First-principles data

DFT-r2SCAN predicts that TiAl (P4/mmm) (L10 structure, in compression along [001], other stresses relaxed) has a distance between the Ti-Ti neighbours that the load stretches most (at 0% compressive strain) of 2.811 Å, a distance between the Ti-Ti neighbours that the load stretches most (at 0.8% compressive strain) of 2.818 Å, a distance between the Ti-Ti neighbours that the load stretches most (at 2% compressive strain) of 2.829 Å, a distance between the Ti-Ti neighbours that the load stretches most (at 4% compressive strain) of 2.850 Å, a distance between the Ti-Ti neighbours that the load stretches most (at 6% compressive strain) of 2.873 Å and a distance between the Ti-Ti neighbours that the load stretches most (at 8% compressive strain) of 2.898 Å.